conversion of surface-bound RhCl(PF3)2 and BH2 into surface-bound Rh(PF3)2 and BH2Cl on Rh(211)
functional: RPBE//rev-vdW-DF2
remark: a bond is so stretched that an adsorbate may be little more than its pieces; the barrier may be far too high, as the path may not begin at the reactant's lowest pose; the path may not begin at the reactant's pose; only an estimate, as no saddle converged; further bonds break past the saddle
activation barrier from the separately adsorbed reactants: 0.76 eV

reaction Ru(CH2CHCHCH2)(PhEt)* + O* → Ru(PhEt)* + CH2CHCHCH2O* on Ru(10-15), PhEt: ethylbenzene
functional: RPBE//rev-vdW-DF2
remark: only an estimate, as no saddle converged
activation barrier from the separately adsorbed reactants: 1.11 eV

the reaction Mo(CH2CHCH2)4* + O* → Mo(CH2CHCH2)3* + CH2CH(CH2)O* on Mo(110)
functional: rev-vdW-DF2
remark: this method missed its lab check; only an estimate, as no saddle converged
activation barrier from the separately adsorbed reactants: 2.05 eV

the reaction Ir(CH2CHCH2)* + O* → Ir* + CH2CH(CH2)O* on Ir(211)
functional: optB88-vdW//rev-vdW-DF2
remark: the same calculation in rev-vdW-DF2 missed its lab check; the saddle is only one stage's, and another may be higher; DFT didn't follow the whole path
activation barrier from the separately adsorbed reactants: 2.44 eV